DFT results

Compound, Symmetry, Case, Theory, Result
Ge2 Lu2 O5, P3̄m1, -, hybrid DFT (HSE06), theoretical direct band gap 1.571 eV; median optical transition energy 6.103 eV
C4 Hf1 Si2 Zr1, P3m1, +4.5% (0001) biaxial strain, DFT (r2SCAN), theoretical direct band gap 1.492 eV
PbTaNO2, P4/mmm, -, HSEsol, theoretical direct band gap 1.201 eV
K2 O7 Pb1 Ta2, I4/mmm, -, DFT (LDA), theoretical direct band gap 2.616 eV